Formula & Case & Method & Remark & Equilibrium defect charge at EF − EV = 0, referenced to the 4H-SiC valence band [e] & Stable charge state for EF at the 4H-SiC conduction band minimum [e] \\
\hline
Si_C defect near the polar-face SiO2/4H-SiC interface & 3.8 Å beneath the SiO2-covered (0001) Si face of 4H-SiC, interface 1, site coordinated to 4 Si & HSE & one site in one model; shallow levels aren't counted & 1 & 0.00 \\